Formula  Space group  System  Method  Surface energy [J/m²]
magnesium cadmium zinc sulfide MgCd2Zn2S5  Cm  (010) facet, 5.9 Å film  PET-MAD-S 1.6 (machine-learned potential)  0.55
TaV2Fe3 intermetallic  P4/mmm  (101) facet, 10.7 Å film  PET-OMat-S (machine-learned potential)  2.82